DFT results

compound  case  method  remark  result
amorphous ternary oxide containing indium and zinc in a mole ratio of 1 to 2  O atom (bonded to 4 In; 3.68 Å from the defect) at interstitial H (charge -1; as a hydroxyl; nearest metals Zn at 2.3 Å, Zn at 2.4 Å, Zn at 2.5 Å, In at 2.8 Å and Zn at 3.0 Å)  r²SCAN  such values missed their lab check; a learned potential made the glass; metals trap two of the electrons, and in HSE06 such forms are almost never as stable as charge +1  C_Q (e²qQ/h) of ¹⁷O 4.59 MHz; asymmetry η_Q of the quadrupole coupling tensor 0.30
gaseous AlBr3  10 Pa in N2 diluent (100 Pa)  unimolecular rate theory on CCSD(T)//PBE0-D3(BJ)  the same calculation in ωB97M-V missed its lab check on main-group rates  common logarithm of the upper bound to the total one-step unimolecular thermal decomposition rate in s⁻¹ at 100 °C -42.6; common logarithm of the upper bound to the total one-step unimolecular thermal decomposition rate in s⁻¹ at 200 °C -30.9; common logarithm of the upper bound to the total one-step unimolecular thermal decomposition rate in s⁻¹ at 300 °C -23.4; common logarithm of the upper bound to the total one-step unimolecular thermal decomposition rate in s⁻¹ at 400 °C -18.1